{"formula": "Mg5Ag6Sn intermetallic", "sg": "Cmmm", "xc": "r2SCAN", "density of states at the Fermi level with spin-orbit coupling [per eV per atom]": 0.22}